When an O atom (bonded to 2 Ga and 1 Zn; 3.41 Å from the defect) at an O vacancy (charge 0; the missing O was bonded to 2 Ga and 1 Zn; nearest metals Ga at 1.6 Å, Zn at 1.7 Å, Ga at 2.8 Å, Zn at 3.0 Å and Ga at 3.2 Å) in a-Ga-Zn-O (cation ratio Ga:Zn = 1:1) is calculated with LAK on r2SCAN geometries (remark: such values missed their lab check; a learned potential made the glass), the C_Q (e²qQ/h) of ¹⁷O is 4.08 MHz. When an O atom (bonded to 4 In at 2.07 to 2.34 Å) in amorphous In-Zn oxide (In:Zn = 2:1) (defect-free, quenched sample 8) is calculated with r2SCAN meta-GGA (remark: such values missed their lab check; a learned potential made the glass), the C_Q (e²qQ/h) of ¹⁷O is 2.93 MHz and the η (EFG) is 0.52. We ran HSE06 on r2SCAN geometries on an O atom (bonded to 1 In and 3 Zn; 3.31 Å from the defect) at an O vacancy holding one H (charge +1; as H on metal; the missing O was bonded to 4 Zn; nearest metals Zn at 1.8 Å, Zn at 1.8 Å, Zn at 2.0 Å, Zn at 2.4 Å and Zn at 3.1 Å) in a-In-Zn-O (cation ratio In:Zn = 1:2) (remark: such values missed their lab check; a learned potential made the glass) and found that its C_Q (e²qQ/h) of ¹⁷O is -1.37 MHz. We ran LAK on r2SCAN geometries on an O atom (bonded to 2 In and 1 Ga; 2.91 Å from the defect) at interstitial H (charge -1; as H on metal; nearest metals In at 1.8 Å, In at 2.3 Å, Ga at 2.5 Å, In at 3.2 Å and Ga at 3.5 Å) in amorphous In-Ga oxide (In:Ga = 2:1) (remark: such values missed their lab check; a learned potential made the glass; usually not the lowest form at this charge; the sign means little, as η is near 1) and found that its C_Q (e²qQ/h) of ¹⁷O is -5.78 MHz. We ran HSE06 on r2SCAN geometries on an O atom (bonded to 1 In and 2 Ga at 1.79 to 2.19 Å) in amorphous In-Ga-Zn oxide (In:Ga:Zn = 1:4:1) (defect-free, quenched sample 4) (remark: such values missed their lab check; a learned potential made the glass; the sign means little, as η is near 1) and found that its C_Q (e²qQ/h) of ¹⁷O is 3.92 MHz. We ran r2SCAN meta-GGA on an O atom (neighbours Ga at 1.85 Å (which has 4 O), In at 2.12 Å (5 O), In at 2.14 Å (5 O); 3.62 Å from the defect) at an O vacancy with one H 2.4 Å away (charge -1; as H on metal; the missing O was bonded to 3 In and 1 Ga; the metals nearest to the vacant site are Ga at 1.4 Å, In at 1.9 Å, In at 2.1 Å, In at 2.5 Å and Ga at 3.4 Å) in amorphous InGaZnO4 (remark: such values missed their lab check; a learned potential made the glass; it may ionize in a larger cell; metals trap two of the electrons, and in HSE06 such forms are almost never as stable as charge +1) and found that its C_Q (e²qQ/h) of ¹⁷O is 4.51 MHz and its η (EFG) is 0.36. When an O atom (bonded to 3 Ga; 2.60 Å from the defect) at interstitial H (charge -1; as a hydroxyl; nearest metals Ga at 2.4 Å, Ga at 2.6 Å, In at 2.7 Å, Ga at 2.9 Å and In at 2.9 Å) in a-In-Ga-O (cation ratio In:Ga = 1:2) is calculated with HSE06 on r2SCAN geometries (remark: such values missed their lab check; a learned potential made the glass; metals trap two of the electrons, and in HSE06 such forms are almost never as stable as charge +1; includes a lasting rearrangement of the glass), the C_Q (e²qQ/h) of ¹⁷O is 6.26 MHz. When an O atom (bonded to 3 In and 1 Zn at 1.97 to 2.25 Å) in amorphous In-Ga-Zn oxide (In:Ga:Zn = 5:1:3) (defect-free, quenched sample 5) is calculated with HSE06 on r2SCAN geometries (remark: such values missed their lab check; a learned potential made the glass), the C_Q (e²qQ/h) of ¹⁷O is -2.07 MHz. We ran r2SCAN meta-GGA on an O atom (bonded to 2 Ga and 1 Zn; 2.98 Å from the defect) at an O vacancy holding one H (charge +1; as H on metal; the missing O was bonded to 3 Ga; nearest metals Ga at 1.8 Å, Ga at 2.3 Å, Ga at 3.1 Å, Zn at 3.1 Å and Ga at 3.5 Å) in a-Ga-Zn-O (cation ratio Ga:Zn = 5:1) (remark: such values missed their lab check; a learned potential made the glass) and found that its C_Q (e²qQ/h) of ¹⁷O is 5.90 MHz and its η (EFG) is 0.38. We ran LAK on r2SCAN geometries on an O atom (neighbours In at 2.09 Å (which has 5 O), In at 2.10 Å (5 O), In at 2.14 Å (6 O); 2.57 Å from the defect) at interstitial H (charge -1; as H on metal; nearest metals In at 1.8 Å, In at 2.2 Å, Ga at 3.0 Å, Zn at 3.6 Å and In at 3.7 Å) in a-In–Ga–Zn–O with cation ratio In:Ga:Zn = 3:2:1 (remark: such values missed their lab check; a learned potential made the glass; usually not the lowest form at this charge; includes a lasting rearrangement of the glass; the sign means little, as η is near 1) and found that its C_Q (e²qQ/h) of ¹⁷O is 3.92 MHz and its η (EFG) is 0.96. We ran r2SCAN meta-GGA on an O atom (bonded to 1 In and 3 Zn; 3.25 Å from the defect) (the lower in coupling of 2 such) at an O vacancy holding one H (charge +1; as H on metal; the missing O was bonded to 1 In and 3 Zn; nearest metals Zn at 2.0 Å, Zn at 2.1 Å, In at 2.4 Å, Zn at 2.8 Å and Zn at 3.4 Å) in a-In-Zn-O (cation ratio In:Zn = 1:3) (remark: such values missed their lab check; a learned potential made the glass) and found that its C_Q (e²qQ/h) of ¹⁷O is -2.07 MHz and its η (EFG) is 0.69. We ran HSE06 on r2SCAN geometries on an O atom (bonded to 1 In and 2 Zn at 1.89 to 2.07 Å) in a-In–Ga–Zn–O with cation ratio In:Ga:Zn = 2:1:3 (defect-free, melt-quenched sample 5) (remark: such values missed their lab check; a learned potential made the glass) and found that its C_Q (e²qQ/h) of ¹⁷O is 4.31 MHz. We ran r2SCAN meta-GGA on an O atom (bonded to 4 Ga; 2.42 Å from the defect) at interstitial H (charge -1; as a hydroxyl; nearest metals Ga at 2.3 Å, Ga at 2.5 Å, Ga at 2.7 Å, Ga at 2.8 Å and Ga at 3.0 Å) in amorphous Ga₂O₃ (remark: such values missed their lab check; a learned potential made the glass; metals trap two of the electrons; includes a lasting rearrangement of the glass) and found that its C_Q (e²qQ/h) of ¹⁷O is 1.87 MHz and its η (EFG) is 0.55. When an O atom (bonded to 4 In; 2.85 Å from the defect) at interstitial H (charge -1; as H on metal; nearest metals In at 1.8 Å, Ga at 2.1 Å, In at 2.7 Å, In at 2.9 Å and In at 3.3 Å) in amorphous In-Ga oxide (In:Ga = 3:1) is calculated with HSE06 on r2SCAN geometries (remark: such values missed their lab check; a learned potential made the glass; usually not the lowest form at this charge), the C_Q (e²qQ/h) of ¹⁷O is -2.02 MHz. When an O atom (bonded to 3 In; 2.69 Å from the defect) at an O vacancy with one H 2.6 Å away (charge -1; as H on metal; the missing O was bonded to 4 In; the metals nearest to the vacant site are In at 1.8 Å, In at 2.1 Å, In at 2.3 Å, In at 3.0 Å and In at 3.9 Å) in amorphous In2O3 is calculated with LAK on r2SCAN geometries (remark: such values missed their lab check; a learned potential made the glass; it may ionize in a larger cell; metals trap two of the electrons, and in HSE06 such forms are almost never as stable as charge +1), the C_Q (e²qQ/h) of ¹⁷O is 3.45 MHz. We ran r2SCAN meta-GGA on an O atom (bonded to 4 Zn; 2.78 Å from the defect) at an O vacancy with one H 3.9 Å away (charge -1; as H on metal; the missing O was bonded to 1 Ga and 3 Zn; the metals nearest to the vacant site are Zn at 1.5 Å, Zn at 1.6 Å, Zn at 1.8 Å, Zn at 2.0 Å and Zn at 3.3 Å) in amorphous Ga-Zn oxide (Ga:Zn = 1:2) (remark: such values missed their lab check; a learned potential made the glass; metals trap two of the electrons, and in HSE06 such forms are almost never as stable as charge +1) and found that its C_Q (e²qQ/h) of ¹⁷O is 3.12 MHz and its η (EFG) is 0.80. We ran r2SCAN meta-GGA on an O atom (bonded to 2 Ga and 1 Zn; 3.63 Å from the defect) at interstitial H (charge -1; as a hydroxyl; nearest metals In at 2.5 Å, Zn at 2.6 Å, In at 2.7 Å, In at 2.7 Å and Zn at 2.8 Å) in a-In–Ga–Zn–O with cation ratio In:Ga:Zn = 1:2:1 (remark: such values missed their lab check; a learned potential made the glass; it may ionize in a larger cell; metals trap two of the electrons, and in HSE06 such forms are almost never as stable as charge +1; includes a lasting rearrangement of the glass) and found that its C_Q (e²qQ/h) of ¹⁷O is 5.03 MHz and its η (EFG) is 0.46. We ran r2SCAN meta-GGA on an O atom (bonded to 1 In and 3 Zn at 2.01 to 2.13 Å) in a-In–Ga–Zn–O with cation ratio In:Ga:Zn = 3:1:1 (defect-free, melt-quenched sample 8) (remark: such values missed their lab check; a learned potential made the glass) and found that its C_Q (e²qQ/h) of ¹⁷O is 3.66 MHz and its η (EFG) is 0.10. When an O atom (bonded to 3 In and 1 Zn; 2.63 Å from the defect) at an O vacancy holding one H (charge -1; as H on metal; the missing O was bonded to 4 In; nearest metals In at 1.7 Å, In at 1.9 Å, In at 2.6 Å, In at 2.6 Å and In at 4.0 Å) in amorphous In-Ga-Zn oxide (In:Ga:Zn = 10:1:1) is calculated with r2SCAN meta-GGA (remark: such values missed their lab check; a learned potential made the glass; it may ionize in a larger cell; metals trap two of the electrons, and in HSE06 such forms are almost never as stable as charge +1), the C_Q (e²qQ/h) of ¹⁷O is -3.72 MHz and the η (EFG) is 0.53. We ran r2SCAN meta-GGA on an O atom (bonded to 4 In; 2.91 Å from the defect) at an O vacancy with one H 2.6 Å away (charge -1; as H on metal; the missing O was bonded to 2 In and 1 Ga; the metals nearest to the vacant site are Ga at 1.6 Å, In at 1.9 Å, In at 2.0 Å, Ga at 3.6 Å and In at 3.7 Å) in a-In-Ga-O (cation ratio In:Ga = 1:1) (remark: such values missed their lab check; a learned potential made the glass; metals trap two of the electrons, and in HSE06 such forms are almost never as stable as charge +1) and found that its C_Q (e²qQ/h) of ¹⁷O is -3.74 MHz and its η (EFG) is 0.55. We ran r2SCAN meta-GGA on an O atom (bonded to 1 In, 1 Ga and 2 Zn at 1.83 to 2.33 Å) in amorphous In-Ga-Zn oxide (In:Ga:Zn = 1:3:6) (defect-free, quenched sample 5) (remark: such values missed their lab check; a learned potential made the glass) and found that its C_Q (e²qQ/h) of ¹⁷O is 3.28 MHz and its η (EFG) is 0.56. When an O atom (bonded to 1 In, 2 Ga and 1 Zn; 3.41 Å from the defect) at interstitial H (charge +1; as a hydroxyl; nearest metals Zn at 2.5 Å, In at 2.7 Å, Zn at 2.7 Å, In at 2.8 Å and Ga at 3.1 Å) in amorphous In-Ga-Zn oxide (In:Ga:Zn = 2:3:1) is calculated with LAK on r2SCAN geometries (remark: such values missed their lab check; a learned potential made the glass; includes a lasting rearrangement of the glass), the C_Q (e²qQ/h) of ¹⁷O is -2.85 MHz. We ran r2SCAN meta-GGA on an O atom (bonded to 4 Zn; 3.01 Å from the defect) at an O vacancy holding one H (charge +1; as H on metal; the missing O was bonded to 5 Zn; nearest metals Zn at 2.1 Å, Zn at 2.1 Å, Zn at 2.4 Å, Zn at 2.4 Å and Zn at 2.8 Å) in a-Ga-Zn-O (cation ratio Ga:Zn = 1:5) (remark: such values missed their lab check; a learned potential made the glass) and found that its C_Q (e²qQ/h) of ¹⁷O is -3.10 MHz and its η (EFG) is 0.28. We ran r2SCAN meta-GGA on an O atom (bonded to 4 In at 2.09 to 2.26 Å) in a-In-Zn-O (cation ratio In:Zn = 5:1) (defect-free, melt-quenched sample 5) (remark: such values missed their lab check; a learned potential made the glass; the sign means little, as η is near 1) and found that its C_Q (e²qQ/h) of ¹⁷O is -1.78 MHz and its η (EFG) is 0.98.